Computed values

KBr2Cl6 (space group C2/c) was studied in r²SCAN+rVV10, where its formation energy equals -0.58 eV/atom. Within r²SCAN+rVV10, C10H4N4S4 (space group P21/c) is found to have a formation energy of 0.15 eV/atom. Within r²SCAN, Mg3Rh4Bi (space group R-3m) is found to have a formation energy of -0.47 eV/atom. RuAl12 (space group Im-3) was studied in r²SCAN, where its formation energy equals -0.18 eV/atom.